First-principles data

When the V_{Si}–Oᵢ complex in Si (charge -1, spin 1/2, about C2v symmetry, nucleus: Si with 4 Si at 2.36 to 2.37 Å, 6.08 Å from the atom with the most spin, mean of 2 alike) is calculated with PBEsol on HSE06 geometries, the Voronoi spin population of the atom is 0.012 electrons.